Simulation summary

Task: estimate the DFT (r2SCAN) result for a (110) slab of Fe₂GaNi inverse Heusler alloy.
Answer: electron work function 4.82 eV

Q: What does DFT (r2SCAN) give for a (100) slab of Cu₃Ga₈Lu₃ [Immm]?
A: The electron work function is 4.27 eV.

Task: estimate the DFT (r2SCAN) result for a (100) slab of Ga₇Sr₈ [P2₁3].
Answer: electron work function 2.38 eV

Q: What does DFT (r2SCAN) give for the (11-21) surface of ThNi5 [P6/mmm]?
A: The electron work function is 4.01 eV.